Computed values

HfZrSe4 in P2/m
functional: LDA (VWN)
remark: doubtful: it includes the strain energy of another functional's geometry
energy relative to the composition-weighted average of ZrSe$_2$ and HfSe$_2$ in their R$\bar{3}$m forms: 0.374 meV/atom